{"compound": "BiTh₃O₅", "space_group": "P4/nmm", "method": "r2SCAN+rVV10", "net magnetic moment [μB/atom]": 0.00}
{"compound": "MgSb₂F₁₂", "space_group": "R-3", "method": "r2SCAN+rVV10", "volume [Å³/atom]": 12.8}